the gas-phase dissociative electron attachment e⁻ + dmp → (CH3)2NCH2CH2CH + H⁻, parent molecule: 3-dimethylaminopropyl radical / PBE0-D3(BJ)//ωB97X-D3(BJ) (remark: not checked against measurements; a ground state's spin is unsure) / thermodynamic threshold energy at 0 K: 3.93 eV
the gas-phase reaction RhCp(chd) + H2 → RhH(chd) + CpH, chd: 1,3-cyclohexadiene / transition-state theory on CCSD(T)//PBE0-D3(BJ) (remark: not checked against measurements; the saddle lies below the separated products; oxidative addition wasn't searched) / log10 of the rate per molecule in s⁻¹ at a co-reactant partial pressure of 100 Pa and 200 °C: -17.5 / log10 of the rate per molecule in s⁻¹ at a co-reactant partial pressure of 100 Pa and 300 °C: -12.7 / log10 of the rate per molecule in s⁻¹ at a co-reactant partial pressure of 100 Pa and 400 °C: -9.8
the reaction CN* → C* + N* on Al-terminated Al3Ti(110) / RPBE//rev-vdW-DF2 (remark: not checked against measurements) / energy change of the surface reaction, each species adsorbed on its own: -0.23 eV
amorphous Al2O3 surface with an OH density of 7.2 nm⁻², reaction OH* + EtSH → SEt* + H2O (EtSH = ethanethiol), A = 1.11 nm², P = 10 Pa / transition-state theory on r2SCAN+rVV10 (remark: this method missed its lab check on sticking probabilities; an unconfirmed saddle; one patch of a glass that a learned potential made; other bonds change too; the slab has a lower form; with estimated vibrations) / log₁₀ of the Arrhenius prefactor for the surface reaction starting from the adsorbed state, in s⁻¹, at 250 °C: 12.1 / log10 of the rate constant from the adsorbed state in s⁻¹ at 250 °C: 6.4
cubic gallium monophosphide, Mg_i / r2SCAN with HSE06 band edges (remark: a lower state may be missing; such peaks were too low in GaN) / peak emission energy Eem for hole capture at charge 0 (if radiative): 0.72 eV
chlorine at the Σ7 (0001) twist grain boundary in hexagonal close-packed ruthenium, 1 solute atom per 1.33 nm² / r2SCAN (remark: not checked against measurements) / E_seg^FS (substitutional site in bulk Ru → most stable site on either fracture surface, negative = bound): -6.37 eV
gas-phase dissociation C5F10O⁺ → i-C3F7⁺ + CF3CO, parent molecule: perfluoro(3-methyl-2-butanone) / ωB97M-V//ωB97X-D3(BJ) (remark: not checked against measurements) / E_diss at 0 K: 2.07 eV
β-ZrF4 (100) facet, reaction ZrI2* + F* + SiI4(g) → ZrI3* + SiFI3(g) at a top Zr atom (originally bonded to 6 F), surface unit cell of 1.54 nm² / RPBE//r2SCAN+rVV10 (remark: not checked against measurements) / reaction energy of the ligand's uptake: 1.17 eV